We ran WC on monoclinic GaAl2P3 (Cc) (remark: doubtful) and found that its electron effective mass m* is 0.33 m_e.